First-principles data

compound, case, method, remark, result
amorphous HfO2 with 6.7×10¹⁴ OH/cm², "reaction O-H* + SiMe2(nOct)(NMe2) → O-SiMe2(nOct)* + HNMe2 (SiMe2(nOct)(NMe2) = (dimethylamino)dimethyl(octyl)silane), 2.39 nm² cell", rev-vdW-DF2//r2SCAN+rVV10, r2SCAN+rVV10 missed its lab check on barriers; a lower path may exist; one patch of a glass that a learned potential made, transition-state energy relative to the separated reactants -0.14 eV
"O-precovered W(110) (θ = 0.5 ML, threefold hollows, 2×1 structure)", "reaction MoO2Cl2 → MoOCl2* + O*, 1.13 nm² cell", optB88-vdW//r2SCAN+rVV10, r2SCAN+rVV10 missed its lab check on barriers; a higher saddle may lie on the way; a structure isn't fully relaxed; the path was followed in a higher electronic state, transition-state energy relative to the separated reactants -1.86 eV
bare Cu(111), "reaction Ru(EtCp)(NC4H4) → C11H12NRu* + H* (by C-H scission; Ru(EtCp)(NC4H4) = (ethylcyclopentadienyl)(pyrrolyl)ruthenium) at a full inhibitor layer of aniline (bound by aniline → C6H6N* + ½ H2; 5.4 per nm²), less one molecule per cell,, 1.48 nm² cell", rev-vdW-DF2//r2SCAN+rVV10, not checked against measurements; the top may be a constrained point on the way into the layer, "transition-state energy relative to the separated reactants 2.02 eV; ETS − EIS, with the adsorbed state as initial state (IS) 2.55 eV; inhibitor-induced shift in transition-state energy (inhibited minus uninhibited surface, each at its best site) 1.49 eV"
bare Ru(10-10), "reaction [C6H5N]H* + MoO2Cl2 → [C6H5N]MoOCl2(OH)* at a full inhibitor layer of aniline (bound by aniline → C6H6N* + ½ H2; 3.3 per nm²), 0.92 nm² cell", optB88-vdW//r2SCAN+rVV10, not checked against measurements; an unconfirmed saddle; its electronic state is in doubt; r2SCAN+rVV10's magnetism here may be an artefact, "transition-state energy relative to the separated reactants 0.03 eV; ETS − EIS, with the adsorbed state as initial state (IS) 1.41 eV"